Computed values

r2SCAN+rVV10 run on Ag₂Zr(PO₄)₂ (P3̄), (112̄1) facet finished: γ_surf = 0.68 J/m²
hybrid DFT (HSE06) run on AlNb₃O₆ (P6₃22) finished: net magnetization = 0.00 Bohr magnetons per atom
DFT (r2SCAN) run on ZrTi3 (P6/mmm) finished: formation enthalpy = 0.03 eV per atom
r2SCAN+U run on CuTiO3 (Ibca) finished: bulk modulus K = 192 GPa